Simulation summary

| Crystal | Space group | System | Method | Remark | Result |
|---|---|---|---|---|---|
| monoclinic HfO2 | P21/c | C on O's site next to Sn on Hf's site, charge -1, spin 1/2, on the O site with 4 Hf at a mean 2.20 Å, about C1 symmetry, nucleus: Sn with 5 O at 2.05 to 2.34 Å and 1 C at 2.06 Å, part of the defect, 2.06 Å from the atom with the most spin | hybrid DFT (HSE06) | this charge is never the stable one; the isotropic part lacks core polarization | A(¹¹⁹Sn) principal value (smallest in magnitude) 611 MHz; ¹¹⁹Sn hyperfine A-tensor eigenvalue with the second-largest absolute value 629 MHz; tin-119 hyperfine tensor eigenvalue with the largest absolute value 644 MHz |
| a-In-Ga-O (cation ratio In:Ga = 1:1) | - | Ga atom (bonded to 4 O; to 5 O without the defect; 2.26 Å from the defect) at an O vacancy with one H 2.4 Å away (charge -1; as H on metal; the missing O was bonded to 1 In and 2 Ga; the metals nearest to the vacant site are Ga at 1.3 Å, In at 1.9 Å, Ga at 2.2 Å, Ga at 3.6 Å and In at 3.6 Å) | LAK on r2SCAN geometries | such values missed their lab check; a learned potential made the glass; metals trap two of the electrons, and in HSE06 such forms are almost never as stable as charge +1; the sign means little, as η is near 1 | quadrupole interaction constant C_Q of the ⁷¹Ga nucleus -9.5 MHz |
| H adatom on Rh(211) with 1.7 MeCp per nm² preadsorbed | - | 1.78 nm² cell | rev-vdW-DF2 | the layer has a lower arrangement that the search missed | d_min(H–Rh), adsorbate H to surface Rh 1.76 angstrom |
| a-InGaZnO (In:Ga:Zn = 2:3:1) | - | O atom (bonded to 1 In and 2 Ga at 1.82 to 2.14 Å), defect-free, quenched sample 7 | r2SCAN with semicore states | such values missed their lab check; a learned potential made the glass | ¹⁷O NMR quadrupolar coupling parameter C_Q 4.15 MHz |
| cubic Mo₃Al | Pm3̄n | vacancy-mediated migration of Zn, on Mo's site, paired with a vacancy of Mo, rich limits set by the pure elements or spontaneous vacancies, ignoring other compounds | PBEsol on r2SCAN geometries | the same calculation in r2SCAN missed its lab check; an upper bound; diffusion in real samples may be far faster | Ea for diffusion, equilibrium cv, Mo-rich 5.88 eV; Ea for diffusion, equilibrium cv, Al-rich 5.56 eV |
| a-In-Ga-O (cation ratio In:Ga = 1:5) | - | O atom (bonded to 1 In and 2 Ga; 2.92 Å from the defect) at an O vacancy holding one H (charge +1; as H on metal; the missing O was bonded to 3 Ga; nearest metals Ga at 1.8 Å, Ga at 2.0 Å, Ga at 2.1 Å, Ga at 3.1 Å and Ga at 3.6 Å) | DFT (r2SCAN) | such values missed their lab check; a learned potential made the glass | ¹⁷O NMR quadrupolar coupling parameter C_Q 5.06 MHz; ηQ 0.41 |
| wet-etch step in which aqueous OH⁻ breaks the Si-Ge bond of the SiGe cluster model SiH₂(GeH₃)-GeH₃ | - | 4 further explicit waters, etchant at 1 mol/L, associative path | r2SCAN-D4/SMD//B3LYP-D4 | this method missed its lab check; ωB97M-V's barriers for Ge and SiGe are far above those from measured etch rates | ΔG‡ at 25 °C (maximum rise in G from the reactants or any prior minimum) 52.9 kJ mol⁻¹; lg(k/s⁻¹) per bond from Eyring theory at 25 °C and c(etchant) = 1 mol/L 3.5 |
| Sr/Nb co-doped tetragonal ZrO₂ (P42/nmc) with 3.12% Sr and 6.25% Nb on the cation sites | - | stress-free, one quasi-random Zr29Nb2SrO64 cell | DFT-LDA | not checked against measurements | shortest pseudocubic lattice parameter 5.049 angstrom; median of the three pseudocubic lattice parameters 5.050 angstrom; largest pseudocubic lattice parameter 5.112 angstrom |
| α-AlF3(01-12) at its sixfold site | - | reaction Al* + 3 F* + NH3(g) → Al vacancy + AlF2(NH2)(g) + HF(g) at a top Al atom (originally bonded to 6 F), 1.92 nm² cell | r2SCAN+rVV10 | this method missed its lab check on which materials etch | energy change of the overall reaction per etched atom 6.62 eV |
| a-Ga-Zn-O (cation ratio Ga:Zn = 1:1) | - | Ga atom (bonded to 4 O; 3.68 Å from the defect) at an O vacancy (charge +2; the missing O was bonded to 2 Ga and 1 Zn; nearest metals Ga at 3.0 Å, Zn at 3.0 Å, Ga at 3.0 Å, Ga at 3.0 Å and Ga at 3.7 Å) | DFT (r2SCAN) | not checked against measurements; a learned potential made the glass; includes a lasting rearrangement of the glass; without the cell's charged background, about 0.2 eV higher per unit of positive charge; with the core hole its sign may differ | initial-state Ga 1s core-level binding energy shift relative to the Ga average in the defect-free film -0.11 eV; change in the atom's initial-state Ga 1s binding energy on introducing the defect 0.08 eV |
| beta-gallium oxide | C2/m | Li(Ga) center, charge +1, spin 3/2, on the Ga site with 4 O at a mean 1.84 Å, about Cs symmetry, nucleus: Li with 4 O at 1.81 to 1.93 Å, part of the defect, 1.93 Å from the atom with the most spin | PBEsol on HSE06 geometries | the ground state is unsure | ⁷Li isotropic hyperfine coupling constant -2.52 MHz; axial component b of the ⁷Li hyperfine tensor (A∥ = A_iso + 2b) -0.53 MHz; nuclear quadrupole coupling constant of lithium-7 0.15 MHz; local spin population from Voronoi analysis -0.008 electrons |
| aqueous B(OH)₂-OSi(OH)₃ + H2O reaction (B-O cleavage, borosilicate glass cluster model) | - | no further explicit waters, etchant at 1 mol/L, direct path with no adduct | ωB97M-V/C-PCM//B3LYP-D4 | this method missed its lab check | ΔG‡ at 25 °C (maximum rise in G from the reactants or any prior minimum) 151.7 kJ mol⁻¹; common logarithm of the transition-state theory (TST) rate per bond per second in pure water at 25 °C -13.8 |
| an O vacancy near the interface of SiO2 on GaN(1-100) | - | 3.9 Å into the amorphous SiO2 from interface 1, at a site bonded to 2 Si | hybrid DFT (HSE06) | one site in one model; a metastable level; this method missed its lab check | +2/+1 CTL relative to the GaN VBM 1.49 eV; trap level (+2/+1) below EC of GaN 1.72 eV; thermodynamic transition level ε(+2/+1) relative to the valence band maximum of amorphous SiO₂ 2.51 eV; separation between the amorphous SiO₂ conduction-band edge and the +2/+1 trap level, EC − Et 4.97 eV; +1/0 CTL relative to the GaN VBM 0.37 eV; trap level (+1/0) below EC of GaN 2.84 eV |
| amorphous-phase Zr₂Al₂O₇ | - | reaction Zr-O + HCl → Zr-Cl + H-O of one molecule with one Zr-O bond, lowest found in a search over such bonds | r2SCAN on r2SCAN+rVV10 geometries | the same calculation in r2SCAN+rVV10 missed its lab check on reaction energies; a learned potential made the glass; the search is unsure in glasses with a metal; the attacked bond doesn't fully break | net reaction energy E_rxn (reference: molecule in vacuum and empty glass matrix, negative values favorable) 0.07 eV |
| clean Ge(111)-(2×2) with adatoms | - | reaction PCl3(g) → PCl2* + Cl* (dissociative adsorption; PCl2 goes to the Ge adatom and Cl to the Ge rest atom) at an adatom and the nearest rest atom (bare Ge and bare Ge), 1.66 nm² cell | rev-vdW-DF2//r2SCAN+rVV10 | r2SCAN+rVV10 missed its lab check on barriers; a barrierless path may exist | barrier height referenced to the adsorbed state 0.71 eV; ETS relative to separated reactants 0.14 eV; ΔE‡_rev 1.46 eV; energetic span δE, max(Ej − Ei) with state j after state i 0.71 eV |
| (111) facet of In₂O₃ in the bixbyite structure, hydroxylated to 3.4 bridging OH per nm² | - | O atom (in C2H6GaO; bonded to H and Ga; accepting an H bond from O) of the adsorbed product of the step O-GaEt2* + H2O → O-GaEt(OH)* + C2H6 (earlier: GaEt3 binds at O-H and loses Et as C2H6), coverage 0.56 per nm² | PBEsol ΔSCF on r2SCAN+rVV10 geometries | not checked against measurements; the product may have lower forms | O 1s BE shift from O with 2 bonded H neighbors in H₂O vapor -3.82 eV |